{"formula": "bare Cu(111)", "case": "ordered monolayer of the alcohol C8H18O (R-OH → RO* + ½ H2, R = octyl), 5.21 molecules per nm², 2 per cell", "xc": "rev-vdW-DF2", "remark": "this kind of calculation missed its lab check; such tilts were far too large", "average inclination of the tails to the substrate normal [degrees]": 25}
{"formula": "gas-phase reaction AsMe2(OtBu) → AsMe2 + OtBu", "xc": "a collision-limit estimate on r²SCAN-D4//PBE0-D3(BJ)", "remark": "not checked against measurements", "log10 of the upper limit to the high-pressure-limit rate constant (s⁻¹) at 200 °C": -11.9, "log10 of the upper limit to the high-pressure-limit rate constant (s⁻¹) at 300 °C": -6.5, "log10 of the upper limit to the high-pressure-limit rate constant (s⁻¹) at 400 °C": -2.6}
{"formula": "H⁻ + Mo(O)H⁺ ion-pair channel of gas-phase Mo(O)H2 under electron impact", "xc": "PBE0-D3(BJ)//ωB97X-D3(BJ)", "remark": "not checked against measurements", "0 K thermochemical threshold energy [eV]": 10.22}
{"formula": "pristine monoclinic HfO2(-111)", "case": "Si atom (bonded to 3 C and Cl) of intact adsorbed SiMe3Cl, coverage 0.76 per nm²", "xc": "PBEsol ΔSCF on r²SCAN+rVV10 geometries", "remark": "its lab check passed, but had no case like this; at best metastable, as a reacted form is lower", "Si 2p3/2 BE (vs. E_vac of the adsorbate-free surface, one-point calibration to experiment) [eV]": 106.77}
{"formula": "OH-terminated α-cristobalite SiO2(101) bearing 4.9 single Si–OH groups per square nanometer", "case": "surface Si atom (bonded to 4 O, and to C of the adsorbate; 1.6 Å below the adsorbate-free surface's top heavy atom) beside intact adsorbed CH2, coverage 0.61 per nm²", "xc": "r²SCAN ΔSCF on r²SCAN+rVV10 geometries", "remark": "its lab check passed, but had no case like this; at best metastable, as a reacted form is lower", "Si 2p3/2 BE (vs. E_vac of the adsorbate-free surface, one-point calibration to experiment) [eV]": 107.63, "silicon 2p3/2 core-electron binding energy shift (ΔCEBE) from the same level in the substrate [eV]": -1.02, "Si 2p3/2 core-level shift excluding final-state screening, relative to the same line of the substrate [eV]": -0.76, "final-state (screening) contribution to the Si 2p3/2 binding energy shift from the substrate line [eV]": -0.26}
{"formula": "titanium trialuminide", "sg": "I4/mmm", "case": "substrate-free layer, 0.44 nm thick, parallel to the (101) plane, D022 structure, 5 atomic layers, both faces Al-terminated and cut 0.87 Å above the next Al layer", "xc": "r2SCAN", "remark": "not checked against measurements; magnetic here, unlike the bulk, perhaps spuriously", "energy ΔE above the bulk crystal at T = 0 K with Al metal as the reservoir for atoms in excess of stoichiometry [eV atom⁻¹]": 0.752, "excess energy normalised by nominal surface area (T = 0 K, extra atoms referred to aluminum metal) [J/m2]": 1.68}
{"formula": "gaseous Te(OEt)2", "xc": "PBE0-D3(BJ)", "central-atom-to-ligand Te-O distance [Å]": 1.944, "q_IAO of the central Te [e]": 0.83, "QTAIM atomic charge q(Te) at the central atom [e]": 1.12}
{"formula": "rock-salt zirconium mononitride", "sg": "Fm-3m", "case": "Sb at the Zr position (SbZr)", "xc": "RPBE", "remark": "not checked against measurements", "trace of the relaxation volume tensor [Å3]": 6.0, "slope of the defect formation energy versus biaxial strain in the (001) plane (tensile positive) [meV/%]": -139, "formation energy change per unit tensile strain under [100] uniaxial stress [meV/%]": -57}
{"formula": "single gas-phase pair of neutral Se and Kr atoms", "case": "lowest electronic state found, spin-unrestricted", "xc": "scalar-relativistic r²SCAN", "⟨S**2⟩ at r = 3.5 Å": 2.01}
{"formula": "originally adsorbate-free amorphous InGaZnO4 following oxygen-to-fluorine exchange (7.7 O removed per nm², 2 F added per O removed)", "case": "1.16 nm² cell", "xc": "RPBE//r²SCAN+rVV10", "remark": "a rebuilt layer, which a real surface needn't reach; one patch of a glass that a learned potential made", "E_vac(modified) − E_vac(unmodified), each relative to the potential deep in the slab [eV]": 1.21}
{"formula": "an isolated pair of neutral He and Zr atoms", "case": "lowest electronic state found, relative to the separate atoms", "xc": "scalar-relativistic ωB97M-V", "remark": "not checked against measurements", "interaction energy at a separation of 0.3 Å [eV]": 726.3, "interaction energy at a separation of 0.35 Å [eV]": 523.9, "interaction energy at a separation of 0.4 Å [eV]": 384.3, "interaction energy at a separation of 0.45 Å [eV]": 284.6, "interaction energy at a separation of 0.5 Å [eV]": 212.8, "interaction energy at a separation of 0.6 Å [eV]": 123.4}
{"formula": "alpha-aluminum oxide", "case": "complex formed by N at the O position and an Al monovacancy (NO–VAl), charge +4, C1 symmetry, local vibrational mode: the 3rd highest of 3, mainly a stretch of O-N", "xc": "r2SCAN", "remark": "its lab check passed, but had no case like this", "harmonic vibrational wavenumber [cm^-1]": 951, "harmonic vibrational frequency with the defect's ¹⁴N replaced by ¹⁵N [cm^-1]": 946}
{"formula": "anatase TiO2(001) hydroxylated to 4.7 terminal OH per nm²", "case": "etch step HCl(g) → Cl (on 1 Ti) + H (on 1 O) (HCl splitting its H-Cl bond, starting over Ti and O), 1.28 nm² cell", "xc": "HSE06-D3(BJ)//r²SCAN+rVV10", "remark": "not checked against measurements; other bonds change too", "overall reaction energy of the same dissociative step from non-interacting reactants to the most stable final state found (which may not be bonded as written) [eV]": -0.60}
{"formula": "perovskite SrTiO3 with 1 Sc for Ti and 1 Nb for Ti in 8 formula units", "case": "lowest arrangement found, stress-free, space group Cm, pseudocubic axes a ≤ b ≤ c, single domain at 0 K and fixed strain", "xc": "LDA", "remark": "the same calculation in r2SCAN+rVV10 missed its lab check; functionals give different space groups; the cell is polar, so this may be a frozen ferroelectric's response; omits the quantum motion that keeps real SrTiO3 non-polar", "secant permittivity along b between ±1 MV/cm": 169, "b-axis induced polarization at E = 1 MV/cm (stiffer bias polarity) [μC cm⁻²]": 14.28, "stored energy density ∫E dP from 0 to 1 MV/cm along b, on the stiffer side of the P–E curve [J/cm³]": 4.89, "induced dipole moment per unit volume at 1 MV/cm along the dielectrically softer sense of b [μC cm⁻²]": 15.39, "stored energy density ∫E dP from 0 to 1 MV/cm along b, on the softer side of the P–E curve [J/cm³]": 4.96}
{"formula": "α-PbO2 phase of TiO2 with 1 Nd substituting for Ti and 1 F for O per 8-formula-unit cell", "case": "lowest arrangement found, stress-free, space group P1", "xc": "r²SCAN+rVV10", "remark": "not checked against measurements; the α-PbO2-type cell is partly reconstructed; the α-PbO2-type cell's phonons weren't tested", "shortest lattice parameter [Å]": 4.691, "middle lattice parameter [Å]": 4.973, "maximum cell edge length, max(a, b, c) [Å]": 5.491, "volume per formula unit [Å3]": 31.94, "max. displacement from ideal site [Å]": 0.96}
{"formula": "O_Ti in TiSi2(111) (C54 phase, Si-terminated, site depth 4.7 Å)", "case": "axes a < b < c, O relaxes off the site", "xc": "RPBE on rescaled rev-vdW-DF2 geometries", "remark": "the same calculation in rev-vdW-DF2 missed its lab check on pure metals; the clean surface is partly reconstructed", "energy to replace one titanium atom with oxygen, using gaseous H2O minus H2 as the source and solid titanium as the sink [eV]": 3.81}
{"formula": "thermal ALD of Ni2Si on Ni-terminated δ-Ni2Si(100) (axes b < a < c) from Ni(iPr-dad)2, then Si2H6", "case": "doses: 10 Pa for 2 s then 100 Pa for 10 s, with 5 s purges, iPr-dad: 1,4-diisopropyl-1,4-diazabutadiene", "xc": "a mean-field microkinetic model on r²SCAN+rVV10//rev-vdW-DF2 (worse than guessing on published processes)", "remark": "this model missed its lab check; growth from the precursor alone may be false; the model has no sink for the precursor's carbon, so any that stays limits growth; saturation is unsure, as dense layers rebuild the surface; no growth of Ni2Si, with solid C favoured; that may be false, as this functional puts deposition too far uphill; a gap in growth may be false, as a full layer can jam in the model", "net per-cycle Ni growth at 400 °C [atoms/nm²]": 0.045, "net per-cycle Si growth at 400 °C [atoms/nm²]": 0.089}
{"formula": "V_O plus 2 N replacing 2 neighboring O, near the a-Al2O3/a-InGaZnO4 heterointerface", "case": "6.4 Å into the amorphous InGaZnO4 from interface 1", "xc": "HSE06", "remark": "one site in one model", "net spin moment, q = +1 [Bohr magnetons]": 1, "Hirshfeld spin moment of the N atom carrying the most spin, charge state +1 [Bohr magnetons]": 0.77}
{"formula": "reactant complex of the gas-phase reaction Ru(tmm)(CO)2 + Si(NH2)(OSiH3)3 → RuH(NHSi(OSiH3)3)(tmm)(CO)2", "case": "singlet; second reactant: a molecular model of an amino group on oxide; surface modeled: silicon oxynitride; tmm: trimethylenemethane", "xc": "PBE0-D3(BJ)//ωB97X-D3(BJ)", "remark": "not checked against measurements", "enthalpy at 298 K with respect to the infinitely separated reactants [kJ mol⁻¹]": -117.6}
{"formula": "loss of one H atom from adsorbed CCCHCHCCHO to the Mo(111) surface, leaving CCCHCHCCO* and H*", "xc": "r²SCAN+rVV10//rev-vdW-DF2", "remark": "not checked against measurements", "reaction energy relative to isolated adsorbed species, without coadsorbate interactions [eV]": -0.65}
{"formula": "perovskite SrTiO3 with 1 Sc for Ti and 1 F for O in 8 formula units", "case": "lowest arrangement found, stress-free, space group Cm, pseudocubic axes a ≤ b ≤ c", "xc": "LDA", "remark": "not checked against measurements; the cell is polar, so this may be a frozen ferroelectric's response; omits the quantum motion that keeps real SrTiO3 non-polar; includes local shifts around the defects", "P_ion (formal charges) [μC cm⁻²]": 7.8}
{"formula": "bare Mo(110) as against amorphous SiO2 with 4.1 × 10¹⁴ OH/cm²", "case": "initial uptake of Mo(CO)6 after the inhibitor pivalic acid (100 Pa; a full layer wherever it stays), precursor at 10 Pa", "xc": "transition-state theory on rev-vdW-DF2//r²SCAN+rVV10 (no better than guessing on published processes)", "remark": "this method missed its lab check on sticking probabilities; first steps on ideal surfaces, not a film's selectivity; one patch of a glass that a learned potential made; the limits are for a further step that takes 1 s or no time; the slab has a lower form; this approach missed its lab check on selectivity; uptake on Mo(110) is rough", "lower bound on log10 of the ratio of uptake rates, Mo(110) to SiO2, at 150 °C": -12.8, "upper estimate of log10 of the uptake rate on Mo(110) relative to SiO2 at 150 °C": -1.9}
{"formula": "zirconium molybdenum germanide ZrMoGe", "sg": "Pnma", "case": "r2SCAN structure, axes b < a < c", "xc": "r²SCAN + Boltzmann transport with a constant mean free path", "remark": "not checked against measurements", "relative resistivity change in a transverse magnetic field (orbital effect, averaged over three axes, B times mean free path of 100 T nm) [%]": 3.2, "relative resistivity change in a transverse magnetic field (orbital effect, averaged over three axes, B times mean free path of 1000 T nm) [%]": 79, "orbital magnetoresistance with field parallel to current (average of three axes, B times mean free path = 100 T nm) [%]": 1.3, "orbital magnetoresistance with field parallel to current (average of three axes, B times mean free path = 1000 T nm) [%]": 26}
{"formula": "reaction Ru(Me-amd)* + O* → Ru(CH3NC(CH2)NCH3)* + OH* on Ru(10-11)", "case": "Me-amd: N,N'-dimethylacetamidinate", "xc": "rev-vdW-DF2", "remark": "the barrier may be too low, as DFT didn't follow the whole path", "TS C···H distance (bond cleavage) [Å]": 1.57, "hydrogen-oxygen distance in the activated complex (bond being formed) [Å]": 1.11, "ν‡ (magnitude of the imaginary frequency, fixed slab) [cm^-1]": 595, "Bader charge on the adsorbate in the transition state (net) [e]": -0.99, "ΔE_ZPE‡ for the forward reaction [eV]": -0.13}
{"formula": "polar orthorhombic (Pca21) ZrO2 with La on 12.5% of the cation sites and compensating vacancies on 3.12% of the O sites, with the dopants filling adjacent cation planes in turn, normal to the polar phase's b axis", "case": "stress-free, Zr28La4O62 cell, uniform polarization reversal with oxygen crossing the cation planes, through Pbcm", "xc": "PBEsol", "remark": "not checked against measurements; includes an atom's hop to another site", "ferroelectric switching energy barrier [meV per formula unit]": 117.9, "end-point energy difference of the switching path (final minus initial) at fixed dopant arrangement [meV per formula unit]": 16.4, "switched charge density along c divided by two (Ps) [μC cm⁻²]": 67.7}
{"formula": "the gas-phase dissociative electron attachment e⁻ + SnCl3(NHtBu) → SnCl3 + NHtBu⁻", "xc": "B2GP-PLYP-D3(BJ)//ωB97X-D3(BJ)", "remark": "not checked against measurements", "0 K thermochemical threshold energy [eV]": 2.19}
{"formula": "beta-silicon carbide", "case": "Pd at the Si position (PdSi), charge +2", "xc": "HSE06 (partly with r²SCAN force constants) + T-matrix", "remark": "not checked against measurements; the defect's scattering is probably a little low; a weak resonance can come from the cell's size; from a small supercell, whose images affect the defect strongly", "resonance frequency for phonon scattering [THz]": 4.3}
{"formula": "amorphous indium gallium zinc oxide with an atomic ratio of In:Ga:Zn = 2:1:2", "case": "O atom (bonded to 2 In and 2 Zn; 3.04 Å from the defect) at an O vacancy (charge +2; the missing O was bonded to 2 In and 1 Zn; nearest metals In at 2.3 Å, In at 2.4 Å, Zn at 2.8 Å, In at 2.8 Å and In at 3.1 Å)", "xc": "LAK on r²SCAN geometries", "remark": "such values missed their lab check; a learned potential made the glass", "¹⁷O quadrupolar coupling constant C_Q [MHz]": 1.20}
{"formula": "MoP", "sg": "P-6m2", "case": "free-standing 0.84 nm thick (10-10) film, 6 atomic layers, unlike faces with the top one P-terminated, with 9.7 H atoms/nm² adsorbed in an ordered layer on the top face, 300 K, current along [0001]", "xc": "r2SCAN", "remark": "not checked against measurements", "G_ball/W (ΔEF = -0.2 eV) [G₀/nm]": 6.75, "G_ball/W (ΔEF = -0.1 eV) [G₀/nm]": 7.93, "G_ball/W (ΔEF = +0.1 eV) [G₀/nm]": 7.01, "G_ball/W (ΔEF = +0.2 eV) [G₀/nm]": 5.92}
{"formula": "β-Si3N4(0001) terminated with 6.0 NH2 and 6.0 NH groups per nm²", "case": "reaction N-H* + SiMe3(NHSiMe3) → N-SiMe2(NHSiMe3)* + CH4 (first ligand exchange), 1.50 nm² cell", "xc": "transition-state theory on HSE06-D3(BJ)//r²SCAN+rVV10", "remark": "r2SCAN+rVV10 missed its lab check on barriers", "log10(kf/s⁻¹) at 100 °C starting from the adsorbed pre-reaction complex": -18.7, "log10(kf/s⁻¹) at 200 °C starting from the adsorbed pre-reaction complex": -12.4, "log10(kf/s⁻¹) at 300 °C starting from the adsorbed pre-reaction complex": -8.2, "log10(kf/s⁻¹) at 400 °C starting from the adsorbed pre-reaction complex": -5.3}
{"formula": "intermetallic LuAl", "sg": "Pbcm", "case": "r2SCAN structure, axes c < a < b", "xc": "r²SCAN + Boltzmann transport with a constant relaxation time", "remark": "this method missed its lab check on Hall coefficients for a constant mean free path; the mean Hall coefficient's sign depends on the scattering that is assumed", "weak-field ordinary Hall coefficient at 295 K with the magnetic field along the a axis [×10⁻¹⁰ m³/C]": 2.54, "low-field Hall coefficient R0 for H ∥ b at T = 295 K [×10⁻¹⁰ m³/C]": -1.19, "low-field ordinary RH (295 K, H ∥ c) [×10⁻¹⁰ m³/C]": 0.506, "ordinary ⟨RH⟩ (295 K, B → 0, orientation average) [×10⁻¹⁰ m³/C]": 0.619}
{"formula": "B dopant on the Al sublattice at the (10-10)-plane 180° domain wall in wurtzite AlN", "case": "the zigzag inversion boundary IDB*, charge 0, one defect per 93 Å² of wall", "xc": "HSE06 on r²SCAN+rVV10 geometries", "remark": "not checked against measurements", "energy of attraction between the defect and the domain wall (negative if they repel) [eV]": 0.161, "absolute energy difference between the two domains [eV]": 0.000}